DFT results

Crystal, Space group, Case, Functional, Vacuum work function [eV]
tetragonal Ti3WNi2, P4/mmm, "(1 0 1) slab, 11.7 Å thick film", r2SCAN, 4.11